Computed values

| compound | symmetry | method | computed band gap [eV] |
|---|---|---|---|
| SnSi3O8 | #12 | GW (G0W0@PBE) | 5.84 |